($\bar{1}$11)-oriented monoclinic HfO$_{2}$ with a hydroxylated surface holding 2.3 terminal OH, 2.3 bridged OH and 2.3 H$_{2}$O per square nanometre, surface Hf atom (bonded to 6 O, and to Cl of the adsorbate; 2.4 Å below the adsorbate-free surface's top heavy atom) beside reacted HCl (split into Cl (on Hf) and H (on O)), coverage 0.76 per nm² | r²SCAN ΔSCF on r²SCAN+rVV10 geometries (remark: its lab check passed, but had no case like this; other products may be lower; less sure for a transition metal in a compound) | binding energy offset of the hafnium 4f7/2 photoemission peak from the substrate's own peak: 0.23 eV | initial-state contribution to the substrate-referenced hafnium 4f7/2 binding-energy shift: 0.20 eV | Hf 4f7/2 final-state shift vs. the substrate line: 0.03 eV